First-principles data

- Cu(100) + 3.9 I/nm² (adsorbed on the bare surface), surface area of 1.01 nm² per cell: r2SCAN+rVV10 (remark: from a provisional projection) mean I-Cu ICOHP for added I bonded to 4 Cu -0.97 eV, ICOBI-derived mean bond order of I–Cu bonds formed by added I having 4 Cu in the first coordination shell 0.16